formula; symmetry; system; experiment; theory; remark; result
pristine iridium (111) substrate; -; "C atom (in CO; bonded to O, and to Ir of the surface) of the adsorbed product of the step Ni(CO)4 → Ni(CO)3* + CO*, θ = 0.98 nm⁻²"; -; r²SCAN ΔSCF on r²SCAN+rVV10 geometries; "its lab check passed, but had no case like this; the product may have lower forms"; binding energy of the C 1s photoemission line (zero at the Fermi level, calibrated using one measured line) 286.11 eV
Pt(111)/wz-Al0.67Sc0.33N(0001)/Pt(111) heterostructure under short-circuit conditions; -; 8 cation planes thick, ordered alloy with zigzag chains of the rarer cation, fcc Pt strained to fit the film, abrupt single-domain model, with Hf in place of all the outermost cations at its top interface, polarized away from the top interface, planes counted from the interface that the polarization points away from; -; r²SCAN+rVV10; not checked against measurements; "polar cation–anion offset (out of plane, cation plane no. 7) 0.48 Å; polar cation–anion offset (out of plane, cation plane no. 8) 0.53 Å"
Pca2₁ Hf0.5Zr0.5O2 with Ba on 3.12% and Ta on 6.25% of the cation sites; -; mechanically free, single SQS configuration Zr15Hf14Ta2BaO64, uniform polarization flip, spacer layers turn polar and polar layers turn into spacers; -; LDA; not checked against measurements; "transition-state energy for polarization switching, relative to the initial polar state 54.3 meV per formula unit; end-point energy difference of the switching path (final minus initial) at fixed dopant arrangement 0.8 meV per formula unit; spontaneous polarisation along c, taken as half the switched charge 56.8 μC/cm2"
gaseous PdCl2(cod)⁺; -; cation of: dichloro(1,5-cyclooctadiene)palladium; -; ωB97M-V//ωB97X-D3(BJ); -; 2S+1 (ground state) 2
HfO2; Pca21; F on O's site next to Zr on Hf's site, charge 0, spin 1/2, on the O site with 3 Hf at a mean 2.10 Å, about C1 symmetry, nucleus: F with 1 Zr at 2.21 Å, 2 Hf at 2.24 to 2.26 Å and 1 O at 2.45 Å, part of the defect, 2.21 Å from the atom with the most spin; -; PBEsol on HSE06 geometries; "the electron may be partly the host's own; in a test radical the isotropic part was over 25% off the all-electron value"; "Fermi contact hyperfine constant for ¹⁹F -3.08 MHz; axial component b of the fluorine-19 hyperfine interaction (A∥ = a_iso + 2b) 7.15 MHz"
zirconium diboride; No. 191; Li_{i} defect; -; r²SCAN; "not checked against measurements; may not be converged with the cell's size"; solution energy of Li relative to bulk Li 5.79 eV
bare wurtzite ZnO(10-10); -; "surface Zn atom (bonded to 3 O, and to O of the adsorbate; 0.1 Å above the adsorbate-free surface's top heavy atom) beside intact adsorbed HCOOH, coverage 0.75 per nm²"; -; HSE06 ΔSCF on r²SCAN+rVV10 geometries; "its calibration, in a metal, may not carry over; at best metastable, as a reacted form is lower"; Zn 2p3/2 binding energy (referenced to the vacuum level of the adsorbate-free surface, calibrated to one measured line) 1026.24 eV
beta-gallium oxide; -; Zn_{Ga} defect, 4-fold O-coordinated Ga site, mean distance 1.84 Å, total magnetic moment 1 μB for q = 0 and 0 μB for q = -1, metastable configuration for q = -1; Ga2O3 (β, C2/m): defect level above the valence band 0.79 eV (film, for Zn, deep acceptor, Zn on Ga site, Mg-Zn co-doped, optical absorption); HISS; this method missed its lab check; "(0/−) acceptor level above the valence band 1.65 eV; (0/−) acceptor level below the conduction band 3.74 eV"
indium phosphide; -; P_{In}-P_{In} complex, C1 geometry, q = 0; -; RPBE at r²SCAN's lattice; further local modes may be missing; "mean distance from P to 2 P neighbours (for the defect's P with the shorter distance to its nearest P, 64-site cell, one k-point) 2.229 Å; mean distance from P to 3 P neighbours (for the defect's P with the longer distance to its nearest P, 64-site cell, one k-point) 2.290 Å"
amorphous InGaZnO4; -; "Zn atom (bonded to 4 O; 3.40 Å from the defect) at interstitial H (charge +1; as a hydroxyl; nearest metals Ga at 2.6 Å, In at 2.7 Å, In at 2.7 Å, Ga at 3.0 Å and Zn at 3.4 Å)"; -; HSE06 on r²SCAN geometries; "such values missed their lab check; a learned potential made the glass; includes a lasting rearrangement of the glass"; nuclear quadrupole coupling constant C_Q of ⁶⁷Zn 27.7 MHz
MoO2(acac)2 adsorbed on Mo(110) precovered with 4.6 NH per nm²; -; 1.75 nm² cell, acac: acetylacetonate; -; optB88-vdW//rev-vdW-DF2; the same calculation in rev-vdW-DF2 missed its lab check on clean surfaces; binding energy to the surface (negative if bound) -5.50 eV
Rh(100) with adsorbed Rh(CH3)(CO)2; -; -; -; rev-vdW-DF2; this method missed its lab check; formation energy taking Rh(s), CH4(g), H2O(g) and H2(g) as the reference states 2.51 eV
In-Ga-Zn oxide (amorphous, 4:1:1 metal atomic ratio); -; "In atom (neighbours O at 2.16, 2.22, 2.27, 2.32 and 2.49 Å; H at 1.78 Å; nearest metal Zn at 3.15 Å; 1.78 Å from the defect) at two interstitial H from a split H2 (charge 0; as one H on metal and a hydroxyl; the metals nearest to either H are In at 1.8 Å, In at 2.6 Å, In at 2.6 Å, In at 2.6 Å and In at 2.7 Å)"; -; HSE06 on r²SCAN geometries; "such values missed their lab check, which had only other elements; a learned potential made the glass"; "¹¹⁵In nuclear quadrupole coupling constant (C_Q) -371 MHz; electric field gradient asymmetry parameter 0.35"
amorphous In2O3; -; O atom (bonded to 4 In at 2.12 to 2.29 Å), defect-free, quenched sample 6; -; r²SCAN; "such values missed their lab check; a learned potential made the glass; the sign means little, as η is near 1"; "¹⁷O QCC (C_Q) 1.82 MHz; electric field gradient asymmetry parameter 0.92"
amorphous HfAl2O5; -; reaction Hf-O + NH3 → Hf-NH2 + H-O of one molecule with one Hf-O bond, at one 2.07 Å bond picked as typical, with the attacked Hf bonded to 7 O, and the leaving O to 1 Al and 2 Hf at angles of 109° and 114° to the bond; -; rev-vdW-DF2 on r²SCAN+rVV10 geometries; "the same calculation in r2SCAN+rVV10 missed its lab check on reaction energies; a learned potential made the glass; other bonds change too; the search is unsure in glasses with a metal; the molecule splits at another bond first; the attacked bond doesn't fully break"; ΔE_rxn (vs. free molecule + empty glass, negative = favourable) 2.14 eV
SiO2 on (111) silicon (model 2); -; "Si atom (bonded to 3 Si at 2.33 to 2.34 Å; 0.0 Å from the defect's centre; 1.6 Å into the Si from the interface) at a Si dangling bond (backed by three Si, a centre of the Pb family) (charge 0; spin moment 1 μB; 1.6 Å into the Si from the interface) in a stack"; -; HSE06; one small model of the interface; IAO partial charge on Si in the ground state -0.01 e
uncovered Cu(111) surface; -; "reaction Cl* + AlMe2* → AlMe2Cl (ligand's removal by a reducing agent's fragment; following AlMe2Cl → AlMe2* + Cl*; the grafted Al is bonded to three Cu of the surface), surface supercell of 0.88 nm²"; -; RPBE//r²SCAN+rVV10; not checked against measurements; "energy of reaction to the separated products -0.30 eV; reaction energy to the adsorbed products, before desorption -0.21 eV; E_des of the gaseous product -0.08 eV"
(101) surface of α-cristobalite SiO2 with 4.9 Q³ silanols per nm²; -; "reaction O-SiH2(NHtBu)* + iPrOH → O-SiH2(OiPr)* + tBuNH2 (co-reactant's ligand exchange; following O-H* + SiH2(NHtBu)2 → O-SiH2(NHtBu)* + tBuNH2; the grafted Si is bonded to one O of the surface), simulation cell of area 1.63 nm²"; -; HSE06-D3(BJ)//r²SCAN+rVV10; -; "computed energy gap of the unreacted thin slab including surface states 6.12 eV; highest occupied level of the slab relative to the vacuum level before the reaction -7.12 eV; lowest unoccupied eigenvalue of the slab prior to the step (E_vac = 0) -1.00 eV; computed transition-state bandgap of the thin slab with surface states included 6.39 eV; computed thin-slab Eg including surface states after reaction and desorption of any gaseous byproduct 7.35 eV; vacuum-referenced highest occupied level of the reacted slab once any volatile product has desorbed -8.20 eV"
O2 adsorbed on bare 4H-SiC(11-20); -; coverage 0.93 per nm², intact; -; HSE06-D3//r²SCAN+rVV10; the same calculation in r2SCAN+rVV10 missed its lab check; ΔE_ads (negative means binding) -2.45 eV
alpha-alumina; No. 167; Mo_{i} defect, charge +2, spin 1, about S6 symmetry, nucleus: O with 4 Al at 1.86 to 1.99 Å, 3.3 Å from the atom with the most spin, mean of 6 alike; -; HSE06; -; "oxygen-17 hyperfine interaction tensor eigenvalue closest to zero -0.05 MHz; ¹⁷O principal hyperfine coupling constant (middle by magnitude) 0.53 MHz; largest-magnitude principal value of the ¹⁷O hyperfine tensor 0.74 MHz; core correction A1c to the ¹⁷O Fermi-contact hyperfine coupling 0.00 MHz"
clean InSb(110) surface; -; "reaction Zn(CH3)2(g) → ZnCH3* + CH3* (dissociative adsorption; ZnCH3 goes to the Sb atom and CH3 to the In atom) at two bonded surface atoms (bare In and bare Sb), surface supercell of 1.80 nm²"; -; transition-state theory on ωB97M-V//r²SCAN+rVV10; "r2SCAN+rVV10 missed its lab check on barriers; a lower path may exist"; "log10 r (r in s⁻¹ per free site), from the gas phase at 1 Torr and 300 °C 2.6; log10 r (r in s⁻¹ per free site), from the gas phase at 1 Torr and 400 °C 2.5; log10 r (r in s⁻¹ per free site), from the gas phase at 1 Torr and 500 °C 2.5; lg(k/s⁻¹), adsorbed state → TS, at 300 °C 7.1; lg(k/s⁻¹), adsorbed state → TS, at 400 °C 7.9; lg(k/s⁻¹), adsorbed state → TS, at 500 °C 8.5"
silicon (100)-(2×1) surface with one OH group and one hydrogen atom per dimer and the groups lined up on one side of the row; -; "band of the Si-O stretch of O bonded to Mo and Si (mixed with the symmetric Mo-O stretch of O bonded to Mo and Si; the higher in wavenumber of 2 such; one mode per cell) at the reacting site after the step O-H* + O-MoO2Cl* → (O)2MoO2* + HCl (earlier: MoO2Cl2 binds at O-H and loses Cl as HCl), simulation cell of 1.2 nm²"; -; rev-vdW-DF2; "not checked against measurements; the product may have lower forms"; IR intensity per cell with the field normal to the surface 89 km/mol
gallium arsenide; -; As_{Ga}-V_{Ga} complex, charge 0, spin 1/2, about C1 symmetry, nucleus: As with 3 Ga at 2.42 to 2.45 Å, 3.66 Å from the atom with the most spin; -; DD-PBE0 on HSE06 geometries; "probably depends on the cell's size; rough, as it's sensitive to the k-mesh"; ⁷⁵As NQCC -39.7 MHz
the reaction PtF2* + H* → PtF* + HF* on Pt(111); -; -; -; rev-vdW-DF2; this method puts whole depositions too far uphill; ΔrE for separately adsorbed species -0.50 eV